First-principles data

| formula | symmetry | system | functional | remark | result |
|---|---|---|---|---|---|
| InN3ScY | P4/nmm | neutral nitrogen vacancy defect (next to 1 In and 5 Y), supercell of 48 atoms | r²SCAN | doubtful: the moment doesn't fit the electron count, so bands are partly filled on this k-mesh | net spin magnetization integrated over the cell 0.556 μ_B; highest spin magnetic moment among all atomic sites 0.027 μ_B |
| CHf2N2V | P3m1 | (11-20) face, 4.7 Å thick film | HSE | doubtful: it includes the strain energy of another functional's geometry | surface energy σ 3.1 J m⁻² |
| Cu2In2Sn | C2/c | - | GGA-PBEsol | without LO-TO splitting | highest-frequency Γ mode without LO–TO splitting 217 1/cm |
| BiIn2Pt9 | P4/mmm | neutral platinum vacancy defect (site 2 of 4), 24-atom supercell, referenced to the pure elements | GGA-PBEsol | - | formation energy E_f 1.0 eV |
| Bi3Br2NaO4 | Amm2 | (110) face, 5.9 Å thick film | GGA-PBEsol | - | ionization potential 5.0 eV |
| CaGePt | Imm2 | (100) face, 6.5 Å thick film | HSE | - | computed VBM–CBM gap 0.0 eV |
| CO4Si | P21 | aluminum incorporated on the carbon sublattice, on 1 of 4 sublattice sites | GGA-PBEsol | - | net spin magnetization integrated over the cell 1 μ_B; highest spin magnetic moment among all atomic sites 0.150 μ_B |
| GeRuSi | P4/nmm | - | r2SCAN-L | - | cell volume per atom 15 Å3/atom |